Computed values

Crystal; Space group; Case; Functional; Remark; Calculated band gap [eV]; experimental value
GaAl2BN4; Pmm2; -; GGA-PBE; -; 2.68; -
rhombohedral Ag₃Br₂Cl₂Cu; R3̄m; -; PW91; doubtful: the gap is so narrow that the bands may be crossed or inverted; 0.04; -
Cs4Ge3S3; Fmm2; -; r²SCAN; -; 0.00; -
Au2PbS3; Cc; -; HSE06@PBE; -; 0.86; -
rhombohedral CSi; R3̄m; uniaxial ε_[112̄0] = +1.6%, ε_⊥ = 0; HSE06@PBE; -; 1.27; unstrained CSi (4H, P63mc): band gap 3.23 eV (300 K)
rhombohedral BiFO; R3̄m; -3.6% (0001) biaxial strain; GW (G0W0@PBE); -; 3.94; unstrained BiFO (P4/nmm): band gap 3.4 eV
kieserite-type CoH₂O₅Se; -; -; HSE; -; 3.86; -
zinc-blende MgO; -; -; GGA-PBE; -; 3.62; MgO (magnesia, Fm-3m): band gap 7.8 eV